First-principles data

the gas-phase dissociative ionization e⁻ + SiF2Br2 → SiF2Br⁺ + Br + 2 e⁻ | CCSD(T)//ωB97X-D3(BJ) (remark: not checked against measurements) | thermochemical threshold at 0 K: 12.44 eV
gas-phase dissociative electron attachment e⁻ + ZnEt(SMe) → ZnEt + SMe⁻ | B2GP-PLYP-D3(BJ)//ωB97X-D3(BJ) (remark: not checked against measurements) | thermochemical threshold at 0 K: 1.56 eV
Sb(OH)2⁺ formation from gas-phase SbO(OH)2 (e⁻ + SbO(OH)2 → Sb(OH)2⁺ + O + 2e⁻) | B2GP-PLYP-D3(BJ)//ωB97X-D3(BJ) (remark: not checked against measurements) | thermochemical threshold at 0 K: 10.50 eV
the gas-phase dissociative electron attachment e⁻ + W(iPr)Cl5 → W(iPr)Cl4⁻ + Cl | B2GP-PLYP-D3(BJ)//ωB97X-D3(BJ) (remark: not checked against measurements) | thermochemical threshold at 0 K: -0.68 eV
the gas-phase dissociative electron attachment e⁻ + CH3OO → O2⁻ + CH3, parent molecule: methylperoxyl radical | B2GP-PLYP-D3(BJ)//ωB97X-D3(BJ) (remark: not checked against measurements) | thermochemical threshold at 0 K: 0.81 eV
gas-phase dissociative electron attachment e⁻ + PH2(OSiMe3) → PH(OSiMe3)⁻ + H | ωB97M-V//ωB97X-D3(BJ) (remark: not checked against measurements) | thermochemical threshold at 0 K: 2.35 eV
dissociative electron ionisation of isolated CrI3 to CrI2⁺ + I + 2e⁻ (cation rearranged) | PBE0-D3(BJ)//ωB97X-D3(BJ) (remark: not checked against measurements; includes a large, rough spin-orbit shift) | thermochemical threshold at 0 K: 10.45 eV
the gas-phase dissociative ionization e⁻ + SiPh(OMe)2 → Si(OMe)2⁺ + Ph + 2 e⁻ | ωB97M-V//ωB97X-D3(BJ) (remark: not checked against measurements) | thermochemical threshold at 0 K: 10.59 eV
gas-phase dissociative electron attachment e⁻ + SnMe2(OMe)2 → SnMe2(OMe)⁻ + OCH3 | ωB97M-V//ωB97X-D3(BJ) (remark: not checked against measurements) | thermochemical threshold at 0 K: 1.48 eV
ionizing collision of an electron with a free GeHBr2 molecule producing GeBr2 + H⁺ + 2e | r2SCAN-D4//ωB97X-D3(BJ) (remark: not checked against measurements) | thermochemical threshold at 0 K: 15.06 eV
the gas-phase ion-pair formation e⁻ + SiBr(NMe2) → SiBr⁺ + NMe2⁻ + e⁻ | B2GP-PLYP-D3(BJ)//ωB97X-D3(BJ) (remark: not checked against measurements) | thermochemical threshold at 0 K: 10.77 eV
gas-phase ion-pair formation e⁻ + RuCpMe → RuCp⁺ + CH3⁻ + e⁻ | r2SCAN-D4//ωB97X-D3(BJ) (remark: not checked against measurements) | thermochemical threshold at 0 K: 8.77 eV
gas-phase dissociative electron attachment e⁻ + Ir(Me-amd)(cod) → Ir(cod) + Me-amd⁻, Me-amd: N,N'-dimethylacetamidinato, cod: 1,5-cyclooctadiene | r2SCAN-D4//ωB97X-D3(BJ) (remark: not checked against measurements) | thermochemical threshold at 0 K: 3.11 eV
the gas-phase ion-pair formation e⁻ + (SiH3)2O → SiH2(OSiH3)⁺ + H⁻ + e⁻ | CCSD(T)//ωB97X-D3(BJ) (remark: not checked against measurements) | thermochemical threshold at 0 K: 10.28 eV
the gas-phase dissociative ionization e⁻ + Si2HCl5 → SiCl3SiHCl⁺ (rearranged) + Cl + 2 e⁻, parent molecule: pentachlorodisilane | B2GP-PLYP-D3(BJ)//ωB97X-D3(BJ) (remark: not checked against measurements) | thermochemical threshold at 0 K: 12.07 eV
dissociative electron capture by gaseous AlOI to give AlO + I⁻ | PBE0-D3(BJ)//ωB97X-D3(BJ) (remark: not checked against measurements) | thermochemical threshold at 0 K: -0.03 eV